tungsten impurity at the (10-12)[1-210] symmetric tilt boundary in hexagonal close-packed ruthenium (substitutional at a Ru site 1.9 Å from the GB plane, one solute per 0.69 nm²) was studied in r2SCAN (remark: this method missed its lab check), where its segregation energy from a substitutional site in bulk Ru (negative if bound) equals -0.05 eV.